According to DFT (PBE), TiSiO4 (space group P-6m2) (+1% uniaxial strain along [11-20]) has a ΔE vs. the undeformed cell of 0.465 meV/atom and a uniaxial stress (tension positive) of 0.772 GPa.

According to PET-OMAD-S (machine-learned potential), MgZnO2 (space group Cmmm) (+0.8% biaxial strain in the (001) plane) has a ΔE vs. the undeformed cell of 0.618 meV/atom and a mean in-plane stress σ$_{∥}$ (positive = tensile) of 1.006 GPa.

According to PET-OMat-S (machine-learned potential), Cu$_{4}$O$_{3}$ (space group No. 141) (-4.5% (001) biaxial strain, out-of-plane dimension fixed) has a ΔE vs. the undeformed cell of 38.58 meV/atom and a mean in-plane stress σ$_{∥}$ (positive = tensile) of -12.41 GPa.

At the PET-OMat-S (machine-learned potential) level, FePO$_{4}$-II (+2% biaxial strain parallel to (001)) shows a ΔE vs. the undeformed cell of 7.369 meV/atom and a mean in-plane stress σ$_{∥}$ (positive = tensile) of 5.154 GPa.

At the vdW-DF-cx level, VNiCu (space group No. 44) (-1.5% uniaxial strain parallel to [001]) (remark: doubtful: it includes the strain energy of another functional's geometry) shows a ΔE vs. the undeformed cell of 2.567 meV/atom.

At the SCAN level, rock-salt SrO (uniaxial ε_[001] = +2%, ε$_{⊥}$ = 0) shows a ΔE vs. the undeformed cell of 4.588 meV/atom and a uniaxial stress (tension positive) of 3.289 GPa.

At the PBE+D3(BJ) level, SnGeSSe3 (space group P3m1) (-2.4% biaxial strain in the (0001) plane, other dimensions held) shows a ΔE vs. the undeformed cell of 13.67 meV/atom and a mean in-plane stress σ$_{∥}$ (positive = tensile) of -4.029 GPa.

According to revPBE+D3(BJ), 1T-SnSe2 (space group P-3m1) (+0.75% uniaxial strain along [11-20]) has a ΔE vs. the undeformed cell of 0.393 meV/atom and a uniaxial stress (tension positive) of 0.672 GPa.

At the DFT (PBE) level, SnGeC$_{14}$ (space group No. 115) (+0.5% biaxial strain parallel to (001)) shows a ΔE vs. the undeformed cell of 0.776 meV/atom and a mean in-plane stress σ$_{∥}$ (positive = tensile) of 3.227 GPa.

At the MS2 level, Nowotny–Juza LiMgAs (uniaxial ε_[001] = +1.5%, ε$_{⊥}$ = 0) shows a ΔE vs. the undeformed cell of 1.279 meV/atom and a uniaxial stress (tension positive) of 1.499 GPa.

According to r2SCAN meta-GGA, γ-CuBr (+3% (001) biaxial strain, out-of-plane dimension fixed) has a ΔE vs. the undeformed cell of 11.85 meV/atom and a mean in-plane stress σ$_{∥}$ (positive = tensile) of 2.660 GPa.

At the optB88-vdW level, Sr$_{2}$ZrTiO$_{6}$ (space group No. 124) (+1% biaxial strain parallel to (001)) shows a ΔE vs. the undeformed cell of 2.201 meV/atom and a mean in-plane stress σ$_{∥}$ (positive = tensile) of 2.846 GPa.